First-principles data

Crystal  Space group  Theory  Remark  Energy of mixing from Mg2AlB6 and Mg2InB6 in the P6/mmm structure [meV/atom]
orthorhombic ordered Mg2Al0.5In0.5B6  Immm  r²SCAN  doubtful: it includes the strain energy of another functional's geometry  29.33